First-principles data

silicon vacancy near the interface of SiO2 with the two polar faces of 4H-SiC in model 3, Si face ((0001)) of 4H-SiC in contact with SiO2, interface 1, 0.6 Å in on the 4H-SiC side, 3 C + 1 O neighbours bonded / HSE06 (remark: one site in one model; one charge is only metastable; includes a wider rearrangement of the stack; this method missed its lab check) / Fermi level above the 4H-SiC VBM at which charge states -3 and -4 have equal formation energy: 3.61 eV / energy of the 4H-SiC CBM above the -3/-4 transition level: -0.47 eV / thermodynamic transition level ε(-3/-4) relative to the valence band maximum of amorphous SiO2: 6.13 eV / separation between the amorphous SiO2 conduction-band edge and the -3/-4 trap level, EC − Et: 1.35 eV